{"formula": "Cl/Si(100)-(2×1) with Cl-Si-Si-Cl dimers", "case": "etch step (*Si)2(*SiCl)Si• + CF4(g) → (*Si)2(*SiCl)SiF + CF3(g) (the dangling bond taking F from CF4), 1.18 nm² cell", "xc": "HSE06-D3(BJ)//r2SCAN+rVV10", "remark": "its k-points omit Γ, so the gap may be too wide", "vacuum-aligned lowest unoccupied level of the product slab, free of gaseous products [eV]": -4.66}